Q: What does r2SCAN give for substitutional Mn on Ni sites at the NiAl(110)/TaN(0001) interface (WC-type TaN, Ta-terminated) (1.51 nm² of interface per solute atom, surface cell ratio 13:20, relative rotation 16.1°, residual TaN strain 1.5% / -0.6%) (remark: not checked against measurements; an idealized interface, with no sites tried inside the TaN; the host has moments that may be an artifact; the conductor would break within itself first)?
A: The free-surface segregation energy from a substitutional site in bulk NiAl (negative if bound) (solute on the NiAl fracture surface) is -0.63 eV.